PET-OMat-S (machine-learned potential) predicts that AuSSc<sub>2</sub> (space group Cmcm) has a V/N of 19.4 Å^3/atom. r2SCAN+rVV10 predicts that VSn2PtS8 (space group P-3m1) (spins alternating (0001) planes) has a V/N of 20.7 Å^3/atom. PBEsol+U gives Ba<sub>2</sub>O<sub>6</sub>PbU (space group Fm-3m) a V/N of 17.7 Å^3/atom. DFT-HSE06 gives KUF6 (space group R-3) a V/N of 17.8 Å^3/atom.